HfN4Zr2 (Pnma) / DFT (r2SCAN) / magnetic moment 0.00 μ_B/atom
Hf3MoZn2 (Cmmm), (132) surface / DFT (r2SCAN) / work function Φ 4.27 eV